Computed values

| crystal | symmetry | theory | remark | heat of formation [eV per atom] |
|---|---|---|---|---|
| MgAuP | P4/nmm | HSE06 hybrid DFT | doubtful: it includes the strain energy of another functional's geometry | -0.26 |
| TaIr | Cmmm | HSE06 hybrid DFT | - | -0.68 |